DFT results

PET-OMat-S (machine-learned potential) predicts that Al<sub>10</sub>NbW in R-3, rhombohedral (uniaxial [0001] strain of +2%) has an atomic volume of 16.0 Å³ per atom.
DFT-LDA predicts that sodium bismuth disulfide (NaBiS<sub>2</sub>) in P4/mmm, tetragonal (under 3 GPa) has an atomic volume of 21.1 Å³ per atom.